Computed values

rigid-ion Morse (force field) run on Zr3GeO8 (Immm) finished: bulk elastic modulus = 260 GPa
AM05 run on tetragonal perovskite O3RuSr (I4/mcm, no. 140), -1.2% uniaxial deformation along [100] finished: net magnetization = 0.31 μB per atom; vs experiment: unstrained O3RuSr (orthorhombic): saturation moment per atom = 0.28 μB (low temperature)